Computed values

a-InGaZnO4, O atom (bonded to 3 In and 1 Ga; 2.95 Å from the defect) at interstitial H (charge -1; as a hydroxyl; nearest metals Ga at 2.5 Å, Ga at 2.7 Å, In at 2.7 Å, Zn at 2.7 Å and Ga at 2.8 Å)
functional: HSE06 on r2SCAN geometries
remark: such values missed their lab check; a learned potential made the glass; it may ionize in a larger cell; metals trap two of the electrons, and in HSE06 such forms are almost never as stable as charge +1; includes a lasting rearrangement of the glass
¹⁷O quadrupole coupling constant (C_Q): 1.76 MHz

a-SiO2 (4.1 OH/nm²), reaction O-H* + Ru(acac)2(CO)2 → O-Ru(acac)(CO)2* + Hacac (Ru(acac)2(CO)2 = bis(acetylacetonato)dicarbonylruthenium) at a full inhibitor layer of acetic acid (bound by AcOH + OH* → C2H3O2* + H2O; 3.4 per nm²), 10 Pa gas pressure, 1.45 nm² cell
functional: transition-state theory on rev-vdW-DF2//r2SCAN+rVV10
remark: not checked against measurements; crowded by its periodic images; from a constrained structure, not a true saddle; one patch of a glass that a learned potential made; other bonds change too; the slab has a lower form; with estimated vibrations
log10 of the net turnover frequency in s⁻¹ at 150 °C, neglecting competing reactions: -20.6
log10 of the net turnover frequency in s⁻¹ at 250 °C, neglecting competing reactions: -17.5
log10 of the net turnover frequency in s⁻¹ at 350 °C, neglecting competing reactions: -15.3